crystal & symmetry & theory & result \\
\hline
Ti$_{3}$Co$_{2}$Cu & P4/mmm & rVV10 & density of states within about 0.4 eV of the Fermi energy 1.165 states/eV per atom; spin polarisation in the vicinity of the Fermi level 14.84 %; largest atomic spin magnetic moment 0.875 Bohr magnetons \\
Ba$_{6}$InGaO$_{10}$ & I-42m & rev-vdW-DF2 & density of states within about 0.4 eV of the Fermi energy 1.067 states/eV per atom \\
W8Al3C & P422 & HSE06 & density of states within about 0.4 eV of the Fermi energy 0.426 states/eV per atom \\
MgFePt$_{2}$ & P4/mmm & PBEsol+SOC & density of states within about 0.4 eV of the Fermi energy 0.597 states/eV per atom; largest atomic spin magnetic moment 3.020 Bohr magnetons; highest atom-resolved orbital moment m$_{L}$ in absolute value 0.048 Bohr magnetons \\